CH2CCH2* → CH2CCH* + H* on the Mo/Si-terminated (110) surface of tetragonal MoSi2 by r²SCAN+rVV10//rev-vdW-DF2 (remark: not checked against measurements) → ΔEr (each adsorbed species calculated separately) 0.20 eV
wurtzite gallium mononitride, As_N–Li_i complex, most favourable atomic arrangement for each defect charge by r²SCAN (remark: not checked against measurements) → lowest principal value of the elastic dipole tensor for q = +1, EF = E_VBM (positive = expansive) 25.8 eV, intermediate principal value of the force dipole tensor (elastic dipole, positive for dilation of the crystal) in the +1 charge state, EF at the valence band top 27.6 eV, largest principal value of the elastic dipole tensor in charge state +1 with the Fermi level at the VBM (positive for lattice expansion) 28.4 eV
monoclinic ZrO2(010) between TiN(001) electrodes, O atom (bonded to 1 Al at 1.89 Å, 3 Zr at 2.19 to 2.38 Å and 1 Ti at 2.23 Å; bonded to the added Al; 2.2 Å into the monoclinic ZrO2(010) from the electrode's outer plane) at Al on N's site (2.4 Å into the monoclinic ZrO2(010) from the electrode's outer plane) in a stack by LAK ΔSCF on r²SCAN geometries (remark: atoms' shifts narrowly missed their lab check; one small model of the interface; the stack has a lower, rebuilt form; includes a wider rearrangement of the stack; atoms move off their sites; the stack's own moments are left out) → O 1s chemical shift relative to the same atom in the absence of the defect 0.51 eV
Ru (P63/mmc), dissolved Sc by RPBE on r²SCAN geometries (remark: the same calculation in r2SCAN missed its lab check on differences between solutes) → equilibrium Ea for diffusion via vacancies, from the ground-state site 4.34 eV
ferroelectric orthorhombic hafnium(IV) oxide, Y_Hf–V_O complex, charge +2, spin 1/2, on the O site with 3 Hf at a mean 2.10 Å, about C1 symmetry, nucleus: O with 3 Hf at 2.11 to 2.17 Å and 1 Y at 2.82 Å, 2.63 Å from the atom with the most spin by HSE06 (remark: the electron may be partly the host's own) → isotropic hyperfine parameter a for ¹⁷O -8.03 MHz, ¹⁷O anisotropic HFCC A_aniso (A∥ = A_iso + 2A_aniso) -5.57 MHz, CQ(¹⁷O) -1.58 MHz, electric field gradient asymmetry parameter 0.81, spin-up minus spin-down electron count in the atom's Voronoi cell 0.031 electrons, local s-channel spin population (PAW-sphere projection) 0.001 electrons
a-HfO2/ML-WSe2, added F atom (bonded to 2 Hf at 2.08 to 2.13 Å with an angle of 105°; 1.4 Å into the amorphous HfO2 from the interface) at an O dangling bond (backed by two Hf) with F in place of the O (charge 0; 1.4 Å into the amorphous HfO2 from the interface) in a stack by HSE06 ΔSCF on HSE06+D3(BJ) geometries (remark: atoms' shifts narrowly missed their lab check; one small model of the interface) → F 1s BE with respect to the VBM of monolayer WSe2 (calibrated to one measured peak) 684.70 eV
4H-carborundum, O_C–Ti_Si complex, most favourable atomic arrangement for each defect charge by HSE06 (remark: not checked against measurements) → change in defect formation energy at -1.5% volumetric strain under hydrostatic deformation, charge state +1, Fermi level at the VBM 85 meV, change in defect formation energy at +1.5% volumetric strain under hydrostatic deformation, charge state +1, Fermi level at the VBM -85 meV, ΔE_form (-2% biaxial strain, (001) plane, q = +1, EF at VBM) 430 meV, ΔE_form (+2% biaxial strain, (001) plane, q = +1, EF at VBM) -287 meV, E_form(ε = -1%) − E_form(ε = 0), uniaxial σ ∥ [100], q = +1, EF = EV, lowest-energy orientation 107 meV, E_form(ε = +1%) − E_form(ε = 0), uniaxial σ ∥ [100], q = +1, EF = EV, lowest-energy orientation -54 meV
MgZnO2 (Pmc21) with Hf on 6.25% of the Mg sites (1.3×10²¹ cm⁻³), ordered alloy, periodic array of neutral dopants, at the undoped r2SCAN lattice, no spin-orbit coupling by TASK on r²SCAN geometries (remark: not checked against measurements) → mean height above the valence-band top of the Hf d level resonant with the conduction band 6.66 eV, Hf d-band minimum in the conduction band (relative to EV) 6.08 eV, E_max(Hf d level in CB) − Ev 8.19 eV, proportion of states occupied in the conduction-band Hf d level 0.0 %, percentage hafnium character of the resonant Hf d level in the conduction band 53 %
lone niobium atom on a free-standing one-layer 1H-WSe2 membrane with a small pore of two neighbouring missing Se columns by r²SCAN+rVV10 (remark: not checked against measurements; leaving the opening costs more) → Eb for penetration through the sheet, from the landing site 1.34 eV
CH3CH(CH3)NCCH3(ads) → CH3CH(CH2)NCCH3(ads) + H(ads) on CoSi2(110) with mixed Co/Si termination by harmonic transition-state theory on optB88-vdW//rev-vdW-DF2 (remark: the same calculation in rev-vdW-DF2 missed its lab check on barriers) → log₁₀ of the forward rate constant kf (s⁻¹) at 200 °C 3.7, log₁₀ of the forward rate constant kf (s⁻¹) at 300 °C 5.3, log₁₀ of the forward rate constant kf (s⁻¹) at 400 °C 6.4, log10(k_rev/s⁻¹) at 300 °C, per site at unit coverages 8.0
gaseous ZnPh2, name: diphenylzinc by G0W0@ωB97X-D3(BJ)//ωB97X-D3(BJ) (remark: not checked against measurements) → binding energy of occupied level 2 counted down from the HOMO, degenerate levels counted once 9.4 eV, binding energy of occupied level 3 counted down from the HOMO, degenerate levels counted once 10.9 eV, binding energy of occupied level 4 counted down from the HOMO, degenerate levels counted once 12.0 eV, binding energy of occupied level 5 counted down from the HOMO, degenerate levels counted once 12.3 eV, binding energy of occupied level 6 counted down from the HOMO, degenerate levels counted once 13.3 eV, binding energy of occupied level 7 counted down from the HOMO, degenerate levels counted once 13.5 eV
the reaction Ir(CH2CHCH2)2* + O* → Ir(CH2CHCH2)(CH2CCH2)* + OH* on Ir(111) by rev-vdW-DF2 → magnitude of the imaginary vibrational wavenumber at the saddle point, slab kept rigid 1409 cm-1, q_ads(TS), net Bader charge -0.69 e
α-Al2O3 (R-3c), Ga on Al's site next to a vacancy of O, charge -2, atom: Ga with 4 O at 2.13 to 2.73 Å and 3 Al at 2.33 to 2.65 Å, part of the defect by r²SCAN ΔSCF (remark: such values missed their lab check, which had only other elements) → Ga 2p core-level binding energy shift relative to substitutional Ga on the Al site in charge state 0 -2.87 eV, Ga 2p initial-state CLS vs. Ga_Al (q = 0) -2.00 eV, final-state screening term in ΔEB(Ga 2p) relative to Ga_Al(q = 0) -0.87 eV
I-doped 2H-MoSe2 (P63/mmc) with 2.08% of Se sites substituted (6.7×10²⁰ cm⁻³), non-SOC calculation, bulk layered phase, ordered array of charge-neutral dopants, undoped lattice constants from r2SCAN+rVV10 by r²SCAN on r²SCAN+rVV10 geometries (remark: not checked against measurements; one dopant per cell can't show mixed charge states) → number of free electrons donated by each dopant atom 1
α-cristobalite SiO2(101) with 4.9 single silanols per nm², reaction O-GaEt2* + OH → O-GaEt(OH)* + Et (ligand's substitution by a radical; following O-H* + GaEt3 → O-GaEt2* + C2H6; the grafted Ga is bonded to one O and one OH of the surface), 1.63 nm² cell by HSE06-D3(BJ)//r²SCAN+rVV10 (remark: not checked against measurements; an electron probably moves on adsorption; the surface has already gained unpaired spins) → pre-reaction adsorption energy, negative when bound -2.11 eV
O vacancy in the vicinity of the a-SiO2/a-La2O3 interface, 1.2 Å into the amorphous SiO2 from interface 1, total charge 0, reaction: Si-Si + HF → Si-F + H-Si by r²SCAN (remark: one path at one site in one model; may include a change elsewhere in the stack; not checked against measurements) → energy barrier from the initial state to the transition state 1.52 eV
m-HfO2 (-111) slab in vacuum (P21/c, 6 cation layers), 2 H2O adsorbed on each face and 2 Al for Hf with 1 V_O, all per 44 Å² cell, dopants in the first cation plane at a face by PBEsol on r²SCAN+rVV10 geometries (remark: not checked against measurements; includes a lasting rearrangement of the host; sensitive to the arrangement of H) → change in vacuum-level offset upon doping (face nearer the dopants minus far face) -0.78 eV
first saddle point for aqueous H3PO4 etching of the Si-O bond of Si(CH3)F2-OSiH3, modelling a low-k organosilicate, 3 further explicit waters, etchant at 1 mol/L, associative path; at this point: Si-O forms by ωB97M-V/SMD//B3LYP-D4 → Si–O(leaving group) Wiberg bond index 0.71, intrinsic atomic orbital partial charge on the central silicon atom 1.88 e, IAO charge on the leaving O -1.00 e, Si-O Wiberg bond order (forming bond) 0.23
β-Si3N4(0001) with NH2 and NH coverages of 6.0 and 6.0 nm⁻², band of the antisymmetric N-H stretch of NH2 bonded to Si (one mode per cell) at the reacting site after the step N-H* + Hf(NMe2)4 → N-Hf(NMe2)3* + HNMe2, supercell cross-section 1.5 nm² by rev-vdW-DF2 (remark: such values missed their lab check in r2SCAN+rVV10; the product may have lower forms) → harmonic frequency ω 3462 cm-1
GaAs (F-43m), Au on Ga's site at the As core of the 90° Shockley partial, Burgers vector 1/6⟨112⟩, line along ⟨110⟩, glide plane (111), core structure: glide set, with the double-period reconstruction, one defect per 16.0 Å of line by r²SCAN → nearest-neighbor distance of Au at the dislocation core, charge state -2 2.49 Å, net atomic charge of Au at the dislocation core from Löwdin population analysis, charge state -2 0.61 e, distance of the lowest-energy site from the dislocation core centre, charge state -2 0.8 Å, percentage excess in Voronoi volume, in the pristine core, at its preferred site in charge state -2 3.0 %
Si0.5Ge0.5(100) with Si–OH and Ge–H on every dimer, alternating sides along the dimer row, reacted SiHCl3 (split into Cl3HOSi (with OH from the slab, with no bond to the surface) and H (on Si)), adsorbed at a surface density of 0.82 × 10¹⁴ per cm² by r²SCAN on r²SCAN+rVV10 geometries (remark: one random arrangement of the alloy; other products may be lower) → adsorbate-induced VL shift vs. the surface before adsorption 0.34 eV
vapor-phase ligand metathesis of Ru(CH3)F4 with Al(CH3)3 giving Ru(CH3)2F3 and Al(CH3)2F by ωB97X-D3(BJ) → change in entropy from reactants to products at 298 K and 1 bar 9.1 J/(mol K), ΔZPE of reaction 2.4 kJ/mol
cubic boron nitride (BN) (F-43m), B recoil, PKA bonded to 4 N, 184-atom supercell, 0 K, recoil along [0.34 0.92 -1], 49° from the direction to a bonded neighbor, impact parameter 0.6 Å relative to the B atom 2.5 Å ahead by r²SCAN molecular dynamics → max. KE of any other atom (E_PKA = 11.9 eV) 1.6 eV, max. KE of any other atom (E_PKA = 14.3 eV) 1.7 eV, max. KE of any other atom (E_PKA = 17.2 eV) 2.4 eV, max. KE of any other atom (E_PKA = 20.6 eV) 3.1 eV, max. KE of any other atom (E_PKA = 22.6 eV) 3.3 eV, max. KE of any other atom (E_PKA = 24.8 eV) 2.4 eV
non-crystalline In-Ga oxide of metal composition In:Ga = 1:5, O atom (bonded to 1 In and 2 Ga; 3.60 Å from the defect) at interstitial H (charge -1; as a hydroxyl; nearest metals Ga at 2.6 Å, In at 2.7 Å, Ga at 2.8 Å, Ga at 3.1 Å and Ga at 3.2 Å) by r²SCAN (remark: not checked against measurements; a learned potential made the glass; metals trap two of the electrons, and in HSE06 such forms are almost never as stable as charge +1; includes a lasting rearrangement of the glass; without the cell's charged background, about 0.2 eV higher per unit of positive charge; with the core hole its sign may differ) → initial-state contribution to the O 1s binding energy shift from the average over O atoms in the defect-free film -0.23 eV, initial-state contribution to the O 1s binding energy shift, referenced to the same atom with no defect present 0.14 eV